rev-vdW-DF2 run on Ru(0001) carrying a 1,3-cyclohexadiene adlayer, 1.02 nm² cell, chd: 1,3-cyclohexadiene (remark: at best metastable in rev-vdW-DF2) finished: work function of the adsorbate-covered surface at 1.0 per nm² = 4.21 eV, average Bader charge per adsorbate at a coverage of 1.0 nm⁻² = -0.30 e